| Compound | Space group | Functional | Remark | Energy of mixing from FeSn2 and FePb2 in the I4/mcm structure [meV/atom] |
|---|---|---|---|---|
| FeSnPb | Ima2 | PBEsol | doubtful | 34.62 |